First-principles data

monoclinic La5AsTe5 [C2/m, no. 12] | r2SCAN+rVV10 | nearest-neighbour La–As distance 3.06 Å | nearest-neighbour La–Te distance 3.15 Å
tetragonal CeNiP2 [I-4m2, no. 119] | r2SCAN | nearest-neighbour Ni–P distance 2.25 Å | nearest-neighbour Ce–Ni distance 2.97 Å
orthorhombic ZnV2O(PO4)2 [Pnma, no. 62] | r2SCAN+U | nearest-neighbour P–O distance 1.48 Å | nearest-neighbour V–O distance 1.92 Å | nearest-neighbour Zn–O distance 2.05 Å
orthorhombic SrCaAgZn [Amm2, no. 38] | r2SCAN | nearest-neighbour Ag–Zn distance 2.71 Å | nearest-neighbour Ca–Ag distance 3.17 Å | nearest-neighbour Sr–Ag distance 3.32 Å
uzonite (As4S5) | r2SCAN+rVV10 | nearest-neighbour As–S distance 2.25 Å
hexagonal NaLiBrCl [P6_3mc, no. 186] | r2SCAN+rVV10 | nearest-neighbour Li–Cl distance 2.25 Å | nearest-neighbour Li–Br distance 2.59 Å | nearest-neighbour Na–Cl distance 2.66 Å
AgV2(PO4)3 [R-3c] | r2SCAN+U | nearest-neighbour P–O distance 1.53 Å | nearest-neighbour V–O distance 1.89 Å | nearest-neighbour Ag–O distance 2.48 Å
monoclinic Fe2Ni3Ir [P2_1/m, no. 11] | r2SCAN | nearest-neighbour Fe–Ni distance 2.42 Å | nearest-neighbour Fe–Ir distance 2.54 Å
rhombohedral CsTlCl2 [R-3m, no. 166] | r2SCAN+rVV10 | nearest-neighbour Tl–Cl distance 3.22 Å | nearest-neighbour Cs–Cl distance 3.42 Å
monoclinic K2PaPo3 [C2/m, no. 12] | r2SCAN+rVV10 | nearest-neighbour Pa–Po distance 3.19 Å | nearest-neighbour K–Po distance 3.43 Å
monoclinic CsKTiSeS2 [C2/m, no. 12] | r2SCAN+rVV10 | nearest-neighbour Ti–S distance 2.19 Å | nearest-neighbour Ti–Se distance 2.34 Å | nearest-neighbour K–S distance 3.19 Å | nearest-neighbour Cs–S distance 3.51 Å
monoclinic BiNbO4 [C2, no. 5] | r2SCAN | nearest-neighbour Nb–O distance 1.86 Å | nearest-neighbour Bi–O distance 2.15 Å
orthorhombic Ca2Pt3Si5 [Ibam, no. 72] | r2SCAN | nearest-neighbour Pt–Si distance 2.38 Å | nearest-neighbour Ca–Si distance 3.01 Å
TiPdCuIn [F-43m] | r2SCAN | nearest-neighbour Pd–In distance 2.73 Å | nearest-neighbour Ti–Cu distance 2.73 Å | nearest-neighbour Ti–Pd distance 2.73 Å
orthorhombic Ba3InBi3 [Pnma, no. 62] | r2SCAN+rVV10 | nearest-neighbour In–Bi distance 2.99 Å | nearest-neighbour Ba–Bi distance 3.48 Å
rhombohedral MgMn3I8 [R-3m, no. 166] | r2SCAN+U+rVV10 | nearest-neighbour Mg–I distance 2.92 Å | nearest-neighbour Mn–I distance 2.92 Å
monoclinic In2Se [C2/m, no. 12] | r2SCAN+rVV10 | nearest-neighbour In–Se distance 2.75 Å
tetragonal SbAs2P [P4mm, no. 99] | r2SCAN | nearest-neighbour As–P distance 2.34 Å | nearest-neighbour Sb–As distance 2.65 Å
Cs3LaU2Se9 [P-3m1] | r2SCAN+rVV10 | nearest-neighbour U–Se distance 2.62 Å | nearest-neighbour La–Se distance 2.93 Å | nearest-neighbour Cs–Se distance 3.85 Å
tetragonal TaMo4Si3 [I4/mcm, no. 140] | r2SCAN | shortest Si–Si bond length 2.49 Å | shortest Ta–Ta bond length 2.49 Å | nearest-neighbour Mo–Si distance 2.52 Å
hexagonal SrPt3Si2 [P6_3/mmc, no. 194] | r2SCAN | nearest-neighbour Pt–Si distance 2.42 Å | nearest-neighbour Sr–Pt distance 3.34 Å
hexagonal CsTi3Bi5 [P6/mmm, no. 191] | r2SCAN+rVV10 | nearest-neighbour Ti–Bi distance 2.89 Å | shortest Ti–Ti bond length 2.89 Å | nearest-neighbour Cs–Bi distance 4.04 Å
orthorhombic Zr2Pt4Al3 [Cmce, no. 64] | r2SCAN | nearest-neighbour Pt–Al distance 2.47 Å | nearest-neighbour Zr–Pt distance 2.97 Å
FeH2P2O7 [C2/c] | r2SCAN+U | nearest-neighbour H–O distance 1.02 Å | nearest-neighbour P–O distance 1.49 Å | nearest-neighbour Fe–O distance 1.99 Å